We ran HSE06+D3(BJ) on ZrPt2SSe5 (P3m1, no. 156) (lattice fixed to that of VPt2SSe5) and found that its computed energy gap is 0.00 eV.